Simulation summary

Q: What does r2SCAN meta-GGA give for PdAuGa2 (C2/m)?
A: The number of 4p electrons per gallium atom in filled states is 2.0 and the occupied Ga 4p band center relative to the Fermi level is -3.74 eV.

Task: estimate the r2SCAN meta-GGA result for tetragonal Mg2 P2 Rh5 Zn1 (P4/mbm).
Answer: number of 4d electrons per rhodium atom in filled states 8.5, occupied Rh 4d band center relative to the Fermi level -3.11 eV, number of 3d electrons per zinc atom in filled states 10, occupied Zn 3d band center relative to the Fermi level -7.41 eV, number of 3p electrons per phosphorus atom in filled states 3.5 and occupied P 3p band center relative to the Fermi level -6.14 eV

Task: estimate the r2SCAN meta-GGA result for orthorhombic Co1 In1 Zn1 (Pmmm).
Answer: number of 5p electrons per indium atom in filled states 2.5 and occupied In 5p band center relative to the Fermi level -3.39 eV

Q: What does r2SCAN meta-GGA give for tetragonal Al2 Cu1 Ga1 (P4/mmm)?
A: The number of 3p electrons per aluminum atom in filled states is 2.2 and the occupied Al 3p band center relative to the Fermi level is -4.48 eV.

Q: What does r2SCAN meta-GGA give for rhombohedral Co1 Fe2 Ni6 Y3 (R-3m)?
A: The number of 4d electrons per yttrium atom in filled states is 2.3, the occupied Y 4d band center relative to the Fermi level is -2.53 eV, the number of 3d electrons per iron atom in filled states is 6.7, the occupied Fe 3d band center relative to the Fermi level is -3.12 eV, the number of 3d electrons per cobalt atom in filled states is 7.9 and the occupied Co 3d band center relative to the Fermi level is -1.80 eV.

Q: What does r²SCAN+rVV10 give for orthorhombic Ag1 Br2 Cl2 Rb2 (Pmm2)?
A: The number of 3p electrons per chlorine atom in filled states is 5.6 and the band center ε_3p − E<sub>VBM</sub> of occupied Cl states is -2.20 eV.

Task: estimate the r²SCAN+rVV10 result for C24H12Cl4O8S8 (C2/m).
Answer: number of 3p electrons per sulfur atom in filled states 3.7, band center ε_3p − E<sub>VBM</sub> of occupied S states -5.09 eV, number of 3p electrons per chlorine atom in filled states 5.1 and band center ε_3p − E<sub>VBM</sub> of occupied Cl states -4.13 eV

Q: What does r2SCAN meta-GGA give for BaNiIn (C2/m)?
A: The number of 5p electrons per indium atom in filled states is 2.7 and the occupied In 5p band center relative to the Fermi level is -1.69 eV.